| formula | space group | method | remark | largest atomic moment [μB] | magnetisation [T] | size of the spin polarisation at Fermi level [%] | lead of parallel spins over the best other order [meV per magnetic atom] |
|---|---|---|---|---|---|---|---|
| tetragonal SnIn2Ti3 | P4/mmm, No. 123 | r²SCAN | - | 0.88 | 0.00 | 0.00 | -20 |
| cubic Rh3Bi3O11 | Pn-3, No. 201 | r²SCAN | the magnetic order is undecided | 0.34 | 0.00 | 0.00 | -9 |
| orthorhombic Mo2V2Ti12N15 | Immm, No. 71 | r²SCAN | - | 1.07 | 0.04 | 6 | 19 |
| tetragonal Al2Ga4MnTa | P4/nmm, No. 129 | r²SCAN | - | 3.12 | 0.00 | 0.00 | -82 |